Computed values

## C [Fd-3m], vacancy of C next to a vacancy of C, charge -1, spin 1/2, about Cs symmetry, nucleus: C with 3 C at 1.50 to 1.51 Å, 3.05 Å from the atom with the most spin
r2SCAN on HSE06 geometries results
remark: may be spin-contaminated; in a test radical the isotropic part was over 25% off the all-electron value
isotropic ¹³C hyperfine coupling constant: 193 MHz
dipolar ¹³C hyperfine coupling constant T (A∥ = a_iso + 2T): 44.8 MHz

## 4H-SiC [P63mc], Ir on Si's site, 4H polytype, charge -2, spin 3/2, on the hexagonal site of Si, about C3v symmetry, nucleus: C with 4 Si at 1.86 to 1.91 Å, 4.77 Å from the atom with the most spin, mean of 6 alike
r2SCAN on HSE06 geometries results
remark: in a test radical the isotropic part was over 25% off the all-electron value
isotropic ¹³C hyperfine coupling constant: 9.03 MHz
dipolar ¹³C hyperfine coupling constant T (A∥ = a_iso + 2T): 0.87 MHz